Calculated properties

We ran r2SCAN on SrBaHf2O6 in P4/mmm and found that its theoretical smallest direct gap is 4.555 eV.
When Mg3Zr2O7 in Cmc2_1 is calculated with rigid-ion Morse (force field), the lowest optical phonon at the zone centre (negative if imaginary) is -25.00 cm⁻¹.
When ordered In0.75Ga0.25N in P3m1 (-2% (0001) biaxial strain) is calculated with CHGNet 0.3.0 (machine-learned potential), the energy relative to the unstrained cell is 6.213 meV/atom and the mean in-plane stress, positive in tension is -3.292 GPa.
We ran PBEsol on Sr2HfTiO6 in P4/mmm (+3% uniaxial deformation along [100]) and found that its lattice constant c is 4.000 Å, its density is 6.368 g/cm³, its mean distance to the nearest neighbour is 2.140 Å, its shortest distance from Hf to its first shell of neighbours is 2.000 Å, its longest distance from Hf to its first shell of neighbours is 2.066 Å and its mean transverse strain is -0.726 %.
When BaCdSn2 in Amm2 is calculated with PBEsol, the density of states within about 0.2 eV of the Fermi level is 0.443 states/eV per atom.
We ran LDA on Al3BiAsSb in P3m1 and found that its energy of formation is -0.18 eV/atom.
We ran r2SCAN on Mg2ZnO3 in P-3m1 (-2.4% biaxial strain in the (0001) plane, other dimensions held) and found that its energy relative to the unstrained cell is 16.63 meV/atom and its mean in-plane stress, positive in tension is -11.88 GPa.
When SnSiGeO6 in P1 (-1.5% (001) biaxial strain) is calculated with PET-OMat-S (machine-learned potential), the energy relative to the unstrained cell is 1.183 meV/atom and the mean in-plane stress, positive in tension is -0.849 GPa.